Relaxed structures from a DFT study of interstitial O near the interface of Al2O3 on cation-terminated In0.5Ga0.5As(001)

They can include metastable forms and reference structures, such as a clean host or a free molecule. Learned potentials proposed many of the starting structures, and made any amorphous part.

A periodic cell (Al58As48Ga28H2In28O99), relaxed in r2SCAN:
263
Lattice="11.849 0 0 0 11.7451 0 0.4268 0.5867 31.418" pbc="T T T"
In 0.399 0.126 0.06
In 6.513 5.585 0.102
O 7.599 10.359 0.067
Ga 9.058 3.125 0.151
Ga 2.585 3.354 0.293
In 11.494 6.505 0.297
In 6.127 0.058 0.504
Ga 8.895 9.207 0.721
Ga 2.89 9.228 0.875
As 4.351 4.729 1.562
As 7.634 1.797 1.7
As 10.236 4.693 1.702
As 1.64 1.661 1.837
As 7.523 7.432 1.776
As 1.566 7.483 1.83
As 10.442 10.751 1.801
As 4.404 10.655 2.056
In 5.897 3.251 3.11
Ga 9.014 0.346 3.233
In 11.878 3.207 3.154
Ga 3.102 6.105 3.216
Ga 8.875 6.063 3.273
In 5.991 8.958 3.278
In 11.874 9.126 3.252
Ga 2.973 0.355 3.419
As 1.685 4.637 4.64
As 7.629 10.528 4.629
As 4.439 1.789 4.744
As 10.301 1.812 4.73
As 7.513 4.61 4.71
As 10.297 7.573 4.672
As 4.342 7.595 4.751
As 1.64 10.529 4.772
In 6.031 0.232 6.135
In 0.094 6.128 6.115
Ga 8.958 9.067 6.13
In 11.885 0.295 6.175
Ga 3.031 3.223 6.169
Ga 8.915 3.207 6.191
In 5.978 6.129 6.18
Ga 3.007 9.079 6.213
As 1.671 1.745 7.628
As 7.589 1.709 7.649
As 4.386 4.667 7.649
As 10.326 4.675 7.608
As 1.653 7.591 7.643
As 7.591 7.619 7.617
As 4.409 10.544 7.628
As 10.304 10.532 7.618
Ga 8.963 0.245 9.098
Ga 3.04 0.271 9.078
In 5.996 3.198 9.1
In 11.911 3.203 9.095
Ga 3.031 6.132 9.091
Ga 8.974 6.15 9.061
In 5.991 9.07 9.104
In 11.897 9.068 9.088
As 7.619 4.689 10.536
As 1.656 10.546 10.53
As 4.401 1.729 10.558
As 10.338 1.707 10.566
As 1.656 4.693 10.553
As 4.413 7.563 10.562
As 10.334 7.574 10.567
As 7.607 10.523 10.566
Ga 3.002 9.035 11.947
In 6.049 0.298 12.014
Ga 3.029 3.222 11.976
Ga 8.989 3.224 11.99
Ga 8.961 9.03 12.011
In 11.936 0.246 12.057
In 6.048 6.136 12.058
In 11.937 6.136 12.074
As 4.398 10.495 13.331
As 1.661 1.812 13.462
As 7.636 1.806 13.47
As 4.42 4.639 13.465
As 10.363 4.627 13.53
As 1.673 7.637 13.53
As 10.318 10.472 13.477
As 7.664 7.573 13.558
Ga 3.084 12.01 14.715
Ga 9.002 0.286 14.86
Ga 3.065 6.111 14.902
In 6.001 9.134 14.858
In 5.978 3.184 14.989
Ga 9.032 6.054 15.045
In 11.814 8.98 15.043
In 11.94 3.206 15.084
As 1.628 10.688 16.168
As 4.513 1.451 16.305
As 4.524 7.548 16.334
As 7.471 10.76 16.27
As 10.386 1.564 16.471
As 7.663 4.523 16.504
As 1.793 4.692 16.458
As 10.403 7.419 16.659
Ga 2.945 9.053 17.353
Ga 8.78 9.103 17.438
Ga 3.096 2.894 17.599
In 6.438 6.433 17.75
In 0.462 0.473 17.972
Ga 8.905 2.807 17.979
O 1.588 7.986 18.1
In 6.109 0.389 18.252
In 0.549 6.175 18.275
O 7.397 8.16 18.332
O 1.661 2.097 18.566
O 7.885 1.476 18.898
O 4.367 3.312 18.914
H 9.675 3.695 18.991
O 2.874 10.018 19.039
O 8.79 10.158 19.061
O 3.421 6.01 19.477
Al 1.43 8.974 19.532
O 4.366 0.694 19.583
O 5.777 10.252 19.649
O 0.792 4.592 19.73
Al 4.626 4.82 19.748
O 6.114 5.816 19.746
Al 7.266 9.289 19.703
O 11.581 9.319 19.769
O 11.713 11.742 19.904
Al 1.206 2.928 20.053
Al 10.251 10.61 20.058
Al 4.086 10.78 20.117
O 11.894 6.941 20.412
Al 4.415 2.232 20.555
Al 8.073 1.437 20.716
O 11.52 2.471 20.803
O 6.323 2.155 20.868
O 2.347 8.322 20.902
Al 3.173 6.811 20.959
O 9.627 0.445 21.067
O 2.656 2.92 21.077
O 7.267 8.188 21.13
Al 0.548 5.493 21.206
O 4.826 4.003 21.335
Al 6.271 6.696 21.311
Al 11.103 8.319 21.271
O 9.673 9.482 21.315
O 8.629 3.061 21.457
Al 11.489 0.802 21.571
Al 6.761 3.659 21.84
O 3.242 10.631 21.771
Al 10.355 3.267 21.92
O 7.409 11.908 21.926
O 2.205 5.658 21.961
O 4.63 6.931 21.953
O 4.354 1.195 22.179
O 11.047 4.887 22.18
O 7.014 5.397 22.276
O 1.293 0.922 22.367
Al 3.133 4.069 22.427
O 10.014 7.355 22.407
Al 8.597 8.501 22.398
Al 2.221 9.252 22.421
O 0.41 9.043 22.473
Al 6.041 1.084 22.579
Al 9.057 11.459 22.773
Al 2.912 12.113 22.824
O 10.935 11.419 22.967
O 11.051 2.34 23.26
O 6.601 2.69 23.308
Al 10.383 5.999 23.441
O 1.648 3.749 23.588
O 2.923 8.086 23.583
O 8.694 9.889 23.59
O 4.223 4.759 23.662
Al 3.853 6.558 23.742
O 7.758 7.578 23.719
Al 1.049 2.067 23.767
Al 11.864 10.205 23.773
O 8.926 1.121 23.93
Al 7.442 5.889 23.94
O 1.852 10.331 24.03
O 9.066 5.088 24.171
O 2.812 1.352 24.346
O 6.243 0.483 24.382
O 11.831 6.352 24.412
Al 7.44 1.791 24.53
Al 1.236 5.088 24.721
O 5.268 6.747 24.78
Al 10.353 1.686 24.918
O 6.531 9.164 24.943
Al 8.394 8.829 25.014
Al 2.435 8.951 25.052
O 12.121 1.446 25.229
O 6.879 4.812 25.216
O 2.687 5.924 25.233
O 11.056 9.535 25.19
Al 5.088 4.84 25.256
O 9.57 7.477 25.524
Al 8.597 4.132 25.706
Al 11.484 7.75 25.691
O 10.289 3.36 25.793
Al 3.602 1.698 25.893
Al 5.427 8.107 25.938
O 7.889 2.508 26.021
O 4.582 3.223 26.009
Al 5.988 11.582 25.969
O 1.28 8.335 26.19
O 3.739 8.701 26.169
O 6.056 9.861 26.179
O 1.059 4.343 26.325
O 9.759 12.235 26.305
O 8.669 9.638 26.627
O 4.508 12.127 26.624
Al 10.346 10.488 26.674
Al 0.718 1.092 26.866
Al 2.655 5.196 26.998
O 4.572 5.52 26.984
O 11.233 6.551 27.045
O 12.135 11.197 27.034
Al 11.447 3.688 27.117
Al 9.476 6.613 27.064
O 2.328 1.673 27.151
O 8.774 5.032 27.245
O 6.638 7.524 27.164
O 6.882 12.237 27.336
Al 8.479 1.302 27.411
Al 2.677 8.188 27.614
Al 4.844 3.835 27.781
O 11.503 2.081 27.892
O 2.01 6.543 27.987
Al 7.808 8.803 28.054
O 10.948 9.393 28.143
O 3.08 3.959 28.24
Al 5.651 6.431 28.22
Al 12.21 6.221 28.446
O 4.278 7.777 28.441
Al 5.365 0.66 28.467
O 8.838 2.707 28.535
O 6.316 4.7 28.496
O 8.98 7.411 28.485
O 4.86 2.321 28.6
Al 0.406 10.445 28.596
Al 8.045 4.256 28.741
O 11.769 4.527 28.704
O 2.03 9.617 28.671
Al 3.021 2.128 28.792
O 6.435 9.783 28.832
O 9.106 12.062 28.883
Al 10.471 1.406 29.243
O 3.677 12.047 29.168
Al 10.152 8.444 29.461
O 8.726 9.517 29.475
Al 5.316 8.659 29.565
O 11.572 7.199 29.688
Al 7.821 11.003 29.681
O 11.722 11.783 29.691
Al 3.056 10.577 29.776
O 6.179 7.124 29.861
O 6.441 12.19 29.886
O 1.666 2.211 29.952
Al 0.56 3.58 30.08
O 8.322 4.747 30.472
O 10.84 2.683 30.594
O 4.223 9.511 30.617
H 4.031 3.354 30.694
O 1.401 4.718 31.127
O 10.513 8.72 31.225
O 2.123 10.826 31.246

A periodic cell (Al58As48Ga28H2In28O99), relaxed in r2SCAN:
263
Lattice="11.849 0 0 0 11.7451 0 0.4268 0.5867 31.418" pbc="T T T"
In 6.547 5.634 0.04
In 0.459 0.132 0.073
Ga 9.102 3.137 0.124
O 7.862 10.592 0.118
Ga 2.662 3.325 0.252
In 11.438 6.614 0.295
In 6.136 0.081 0.442
Ga 8.977 9.293 0.847
Ga 2.925 9.203 0.877
As 4.394 4.755 1.522
As 7.653 1.816 1.67
As 10.266 4.721 1.679
As 1.69 1.682 1.838
As 1.566 7.487 1.832
As 7.55 7.481 1.758
As 10.551 10.792 1.891
As 4.445 10.658 2.021
In 0.066 3.235 3.135
In 5.936 3.284 3.085
Ga 9.032 0.378 3.236
Ga 3.124 6.102 3.194
Ga 8.899 6.089 3.258
In 6.018 8.982 3.289
In 0.095 9.131 3.319
Ga 3.022 0.368 3.405
As 1.711 4.653 4.639
As 7.655 10.553 4.634
As 4.48 1.816 4.727
As 10.326 1.852 4.72
As 7.537 4.641 4.7
As 4.355 7.609 4.736
As 10.318 7.586 4.682
As 1.703 10.561 4.796
In 6.056 0.26 6.138
In 0.119 6.142 6.122
Ga 8.981 9.089 6.137
In 11.909 0.325 6.167
Ga 3.06 3.236 6.163
Ga 8.942 3.241 6.189
In 5.997 6.153 6.175
Ga 3.048 9.096 6.231
As 7.614 1.74 7.647
As 1.693 1.77 7.629
As 4.406 4.689 7.645
As 10.347 4.698 7.617
As 1.676 7.613 7.647
As 7.607 7.643 7.619
As 4.442 10.57 7.64
As 10.329 10.559 7.614
Ga 3.058 0.293 9.083
Ga 8.984 0.272 9.099
In 6.014 3.221 9.104
In 11.932 3.223 9.104
Ga 3.05 6.151 9.096
Ga 8.991 6.175 9.067
In 6.016 9.093 9.118
In 11.914 9.092 9.091
As 7.631 4.714 10.541
As 1.669 10.572 10.535
As 10.353 1.732 10.573
As 4.414 1.754 10.564
As 1.672 4.717 10.562
As 4.428 7.587 10.568
As 10.349 7.601 10.572
As 7.627 10.552 10.574
In 6.059 0.321 12.023
Ga 3.04 3.244 11.989
Ga 8.998 3.248 11.998
Ga 3.011 9.058 11.954
Ga 8.974 9.055 12.023
In 11.947 0.269 12.067
In 6.058 6.157 12.066
In 11.949 6.16 12.084
As 4.4 10.521 13.339
As 1.667 1.836 13.476
As 7.64 1.835 13.48
As 4.427 4.666 13.478
As 10.367 4.656 13.538
As 1.682 7.665 13.541
As 10.329 10.496 13.489
As 7.669 7.598 13.566
Ga 3.089 0.289 14.732
Ga 9 0.306 14.867
Ga 3.07 6.137 14.917
In 5.994 9.149 14.866
In 5.982 3.211 15.007
In 11.938 3.231 15.095
Ga 9.038 6.084 15.059
In 11.825 9.008 15.06
As 1.638 10.711 16.195
As 4.515 1.479 16.32
As 7.461 10.78 16.27
As 4.525 7.572 16.362
As 10.377 1.588 16.476
As 7.668 4.553 16.52
As 1.782 4.727 16.467
As 10.403 7.454 16.673
Ga 2.947 9.074 17.393
Ga 8.773 9.138 17.455
Ga 3.079 2.921 17.598
In 6.453 6.467 17.776
In 0.439 0.491 17.985
Ga 8.9 2.823 17.996
O 1.578 8.026 18.14
In 6.112 0.396 18.266
In 0.544 6.211 18.297
O 7.418 8.182 18.379
O 1.639 2.123 18.559
O 7.877 1.498 18.915
O 4.348 3.359 18.908
H 9.677 3.712 19
O 2.884 10.037 19.081
O 8.775 10.223 19.052
O 3.367 6.053 19.494
O 4.369 0.719 19.587
Al 1.422 9.019 19.572
O 0.758 4.614 19.736
Al 7.283 9.321 19.747
O 5.787 10.282 19.677
Al 4.583 4.87 19.751
O 6.073 5.865 19.764
O 11.572 9.349 19.802
O 11.678 11.773 19.916
Al 1.179 2.95 20.047
Al 10.228 10.627 20.077
Al 4.094 10.809 20.154
O 11.844 6.947 20.429
Al 4.41 2.28 20.535
Al 8.048 1.474 20.738
O 11.501 2.49 20.811
O 6.315 2.226 20.871
Al 3.119 6.84 20.984
O 2.298 8.354 20.958
O 9.598 0.459 21.103
O 2.632 2.95 21.056
Al 0.511 5.503 21.22
O 7.216 8.223 21.181
O 4.793 4.054 21.332
Al 6.214 6.739 21.335
Al 11.056 8.322 21.282
O 9.607 9.44 21.262
O 8.621 3.103 21.456
Al 11.471 0.826 21.596
Al 6.766 3.731 21.844
O 3.23 10.646 21.817
Al 10.34 3.28 21.931
O 2.164 5.671 21.982
O 4.573 6.952 21.976
O 7.371 11.967 21.965
O 4.332 1.27 22.14
O 11.023 4.896 22.207
O 6.987 5.474 22.312
O 1.288 0.939 22.363
Al 3.104 4.075 22.417
O 9.959 7.356 22.442
Al 8.562 8.516 22.435
O 0.342 9.047 22.501
Al 2.169 9.271 22.494
Al 6.007 1.178 22.599
Al 9.026 11.525 22.812
Al 2.925 12.162 22.789
O 10.916 11.458 23.002
O 11.026 2.329 23.262
O 6.607 2.788 23.311
Al 10.351 6.002 23.466
O 1.631 3.737 23.591
O 2.867 8.082 23.648
O 8.842 9.902 23.582
O 4.183 4.75 23.668
Al 1.054 2.051 23.784
Al 3.797 6.547 23.758
O 7.681 7.685 23.83
Al 11.784 10.194 23.813
O 8.842 1.162 23.981
Al 7.382 5.971 23.998
O 1.758 10.286 24.103
O 9.017 5.136 24.204
O 2.819 1.304 24.345
O 6.045 0.674 24.385
O 11.799 6.33 24.445
Al 7.339 1.853 24.586
Al 1.217 5.07 24.737
O 5.244 6.758 24.744
O 6.897 9.993 24.85
Al 10.336 1.675 24.912
Al 8.438 8.908 25.043
Al 2.352 8.928 25.129
O 12.113 1.435 25.234
Al 5.066 4.758 25.236
O 6.849 4.829 25.237
O 2.659 5.908 25.261
O 11.007 9.528 25.253
O 5.524 9.649 25.316
O 9.542 7.484 25.549
Al 8.573 4.145 25.713
Al 11.426 7.717 25.724
O 10.263 3.351 25.797
Al 6.036 11.342 25.799
Al 3.706 1.545 25.869
O 4.631 3.118 25.968
Al 5.255 8.024 25.968
O 7.85 2.538 26.076
O 1.059 4.288 26.326
O 1.197 8.285 26.265
O 3.617 8.639 26.3
O 9.774 12.225 26.278
O 4.581 11.931 26.589
O 8.652 9.622 26.703
Al 10.321 10.496 26.733
Al 0.761 1.045 26.848
O 4.564 5.426 26.943
Al 2.64 5.114 27.029
O 2.4 1.549 27.117
Al 11.442 3.655 27.106
O 11.162 6.512 27.077
Al 9.409 6.618 27.085
O 6.561 7.505 27.067
O 12.126 11.167 27.089
O 6.958 12.053 27.188
O 8.742 5.021 27.268
Al 8.475 1.259 27.357
Al 4.881 3.706 27.741
Al 2.573 8.083 27.687
O 11.555 2.054 27.877
O 1.928 6.434 28.028
Al 7.653 8.822 28.035
O 3.13 3.843 28.225
Al 5.627 6.351 28.186
O 10.844 9.444 28.243
Al 5.419 12.164 28.337
O 4.938 2.145 28.497
O 6.3 4.634 28.496
Al 12.119 6.179 28.486
O 8.874 7.442 28.477
O 4.18 7.57 28.484
O 6.099 9.707 28.452
O 8.831 2.642 28.552
Al 8.037 4.201 28.738
O 11.755 4.472 28.71
O 1.963 9.53 28.745
Al 12.218 10.425 28.66
Al 3.096 1.988 28.758
O 9.237 12.023 28.808
O 3.716 11.938 29.146
Al 10.536 1.419 29.231
Al 10.001 8.463 29.478
Al 5.226 8.595 29.465
O 8.454 9.484 29.528
O 11.431 7.166 29.702
O 11.739 11.783 29.744
O 6.234 7.143 29.767
Al 3.045 10.509 29.781
Al 8.059 11.141 29.773
O 6.519 12.042 29.817
O 1.732 2.143 29.925
Al 0.638 3.531 30.048
O 8.343 4.741 30.448
O 10.892 2.672 30.59
O 4.213 9.43 30.607
H 4.131 3.273 30.7
O 1.484 4.66 31.086
O 10.469 8.816 31.195
O 2.153 10.81 31.266

A periodic cell (Al58As48Ga28H2In28O99), relaxed in r2SCAN:
263
Lattice="11.849 0 0 0 11.7451 0 0.4268 0.5867 31.418" pbc="T T T"
Ga 9.112 3.145 0.046
In 0.63 0.139 0.091
O 7.957 10.594 0.112
Ga 2.71 3.417 0.229
In 11.507 6.571 0.243
In 6.231 0.012 0.581
Ga 3.033 9.163 0.831
Ga 9.049 9.297 0.848
As 4.453 4.801 1.516
As 10.289 4.713 1.642
As 7.722 1.833 1.667
As 1.79 1.729 1.829
As 1.631 7.472 1.791
As 7.595 7.506 1.762
As 10.635 10.809 1.862
As 4.478 10.611 2.073
In 0.092 3.235 3.105
In 5.982 3.294 3.061
Ga 9.104 0.382 3.217
Ga 3.155 6.102 3.195
Ga 8.941 6.087 3.234
In 6.061 8.951 3.335
In 0.158 9.12 3.279
Ga 3.064 0.367 3.415
As 1.736 4.644 4.627
As 7.705 10.559 4.624
As 4.527 1.822 4.718
As 10.372 1.852 4.72
As 7.575 4.644 4.69
As 10.363 7.588 4.656
As 4.379 7.588 4.761
As 1.73 10.556 4.791
In 6.091 0.254 6.129
In 0.141 6.133 6.11
Ga 9.017 9.081 6.121
In 0.084 0.309 6.168
Ga 3.082 3.226 6.153
Ga 8.968 3.236 6.179
In 6.024 6.128 6.183
Ga 3.071 9.092 6.233
As 7.634 1.737 7.645
As 1.713 1.761 7.625
As 4.419 4.672 7.65
As 10.365 4.696 7.613
As 1.688 7.605 7.644
As 7.631 7.636 7.609
As 10.346 10.549 7.617
As 4.464 10.57 7.636
Ga 3.067 0.281 9.082
Ga 8.99 0.258 9.097
In 6.019 3.198 9.107
In 11.938 3.207 9.096
Ga 3.054 6.136 9.093
Ga 8.998 6.163 9.066
In 6.025 9.075 9.107
In 11.92 9.072 9.095
As 7.63 4.701 10.54
As 1.67 10.559 10.535
As 4.411 1.74 10.573
As 10.352 1.72 10.571
As 1.669 4.703 10.561
As 4.428 7.575 10.563
As 10.345 7.589 10.581
As 7.624 10.538 10.572
In 6.046 0.292 12.026
Ga 3.024 3.226 11.995
Ga 8.985 3.227 11.998
Ga 3.003 9.039 11.953
Ga 8.959 9.039 12.028
In 11.934 0.247 12.064
In 6.045 6.137 12.064
In 11.935 6.134 12.087
As 4.384 10.497 13.349
As 1.638 1.819 13.482
As 7.619 1.814 13.481
As 10.347 4.631 13.545
As 4.409 4.65 13.479
As 1.662 7.645 13.54
As 10.304 10.488 13.495
As 7.644 7.58 13.573
Ga 3.056 12.01 14.729
Ga 8.971 0.294 14.881
Ga 3.041 6.112 14.917
In 5.964 9.119 14.885
In 5.951 3.182 15.006
In 11.899 3.199 15.115
Ga 8.997 6.048 15.057
In 11.792 8.982 15.052
As 1.593 10.691 16.189
As 4.469 1.457 16.319
As 7.438 10.755 16.286
As 4.484 7.541 16.373
As 10.32 1.569 16.519
As 7.634 4.512 16.532
As 1.742 4.71 16.468
As 10.354 7.431 16.662
Ga 2.882 9.037 17.382
Ga 8.732 9.103 17.477
Ga 3.02 2.897 17.593
In 6.402 6.413 17.784
In 0.385 0.441 18.002
Ga 8.824 2.781 18.056
O 1.504 7.99 18.117
In 6.062 0.363 18.257
In 0.45 6.188 18.272
O 7.362 8.137 18.37
O 1.553 2.112 18.538
O 4.309 3.297 18.905
O 7.771 1.488 19.004
H 9.56 3.673 19.09
O 2.812 9.997 19.064
O 8.725 10.151 19.102
O 3.346 5.981 19.479
O 4.329 0.67 19.576
Al 1.36 8.955 19.567
O 0.606 4.609 19.713
Al 4.565 4.809 19.75
O 5.738 10.233 19.681
O 6.072 5.778 19.779
Al 7.217 9.252 19.75
O 11.526 9.356 19.827
O 11.581 11.793 19.938
Al 1.053 2.948 20.011
Al 10.168 10.625 20.114
Al 4.039 10.753 20.124
O 11.784 6.959 20.431
Al 4.264 2.233 20.521
Al 7.952 1.428 20.832
O 11.396 2.489 20.824
O 2.285 8.271 20.91
O 6.218 2.147 21.013
O 2.518 2.952 20.989
Al 3.084 6.748 20.983
O 9.492 0.443 21.145
Al 0.4 5.494 21.215
O 7.198 8.157 21.183
O 4.718 3.977 21.328
Al 11.028 8.334 21.318
Al 6.197 6.66 21.355
O 9.591 9.493 21.364
Al 11.411 0.834 21.639
O 8.496 3.057 21.609
O 3.22 10.568 21.77
Al 6.686 3.657 21.931
O 2.072 5.607 21.942
Al 10.265 3.268 21.988
O 4.543 6.813 21.958
O 4.124 1.254 22.102
O 7.275 11.973 22.127
O 10.917 4.898 22.232
O 1.238 0.892 22.38
Al 3.005 4.038 22.366
O 6.886 5.385 22.399
Al 2.206 9.176 22.438
O 9.937 7.38 22.45
Al 8.525 8.52 22.475
O 0.377 9.024 22.501
Al 5.784 1.074 22.576
Al 8.988 11.48 22.848
Al 2.829 11.999 22.849
O 10.877 11.405 22.998
O 11.027 2.307 23.267
O 6.349 2.658 23.54
Al 10.256 6.034 23.506
O 1.611 3.709 23.58
O 2.938 8.02 23.59
O 8.596 9.937 23.647
O 4.179 4.592 23.65
Al 1.079 2.021 23.801
O 7.692 7.661 23.813
Al 11.854 10.207 23.785
Al 3.887 6.441 23.855
O 8.907 1.181 23.953
O 1.864 10.294 24.016
Al 7.146 6.028 24.108
O 5.24 12.132 24.238
O 8.925 5.206 24.282
O 2.768 1.186 24.39
O 11.764 6.359 24.414
O 5.427 6.843 24.581
Al 7.429 1.673 24.671
Al 5.335 3.815 24.707
Al 1.193 5.098 24.684
Al 10.354 1.706 24.947
O 6.526 11.938 24.933
Al 2.475 8.909 25.044
Al 8.203 8.926 25.074
O 12.115 1.457 25.249
O 6.772 4.671 25.206
O 2.66 5.922 25.166
O 11.067 9.575 25.221
O 6.429 9.432 25.437
O 9.521 7.603 25.567
Al 8.55 4.143 25.722
Al 11.449 7.779 25.683
Al 3.851 1.177 25.845
O 10.265 3.369 25.817
Al 5.466 8.049 25.854
O 4.726 2.797 25.967
O 7.877 2.505 26.09
O 1.293 8.331 26.184
O 3.796 8.666 26.167
O 9.768 0.524 26.316
O 1.057 4.326 26.272
Al 6.286 10.85 26.521
O 8.599 9.748 26.678
Al 10.335 10.531 26.683
Al 0.842 1.044 26.825
O 4.753 11.712 26.83
Al 2.696 5.136 26.938
O 4.51 5.422 26.983
Al 9.437 6.642 27.037
O 11.195 6.569 27.027
O 12.136 11.185 27.038
O 2.516 1.366 27.102
Al 11.485 3.67 27.097
O 6.641 7.388 27.067
O 8.709 5.078 27.237
Al 8.557 1.358 27.483
Al 2.672 8.108 27.584
O 7.109 12.069 27.581
Al 4.869 3.748 27.659
O 11.648 2.066 27.872
O 1.979 6.472 27.932
Al 7.723 8.748 28.018
O 3.071 3.775 28.085
Al 5.589 6.341 28.127
O 10.865 9.487 28.203
O 6.133 9.703 28.176
Al 12.179 6.226 28.415
O 4.209 7.63 28.441
Al 5.452 0.566 28.532
O 6.271 4.675 28.515
O 8.965 7.463 28.465
O 4.962 2.247 28.556
O 8.739 2.76 28.578
Al 0.453 10.402 28.576
Al 3.106 2.023 28.723
Al 7.996 4.303 28.736
O 11.792 4.522 28.684
O 2.065 9.573 28.654
O 9.38 12.15 28.942
Al 10.803 1.349 29.297
Al 5.281 8.663 29.343
O 3.739 12.049 29.284
Al 10.053 8.507 29.458
O 8.452 9.541 29.467
O 11.538 7.237 29.646
O 6.3 7.249 29.7
O 11.95 11.74 29.727
Al 3.087 10.551 29.761
Al 8.115 11.222 29.754
O 1.759 2.204 29.922
Al 0.683 3.602 30.037
O 6.491 11.968 29.984
O 8.36 4.836 30.446
O 4.328 9.507 30.526
O 10.967 2.696 30.57
H 4.142 3.421 30.621
O 1.512 4.743 31.08
O 10.487 8.794 31.179
O 2.21 10.745 31.274
In 6.995 6.317 31.413
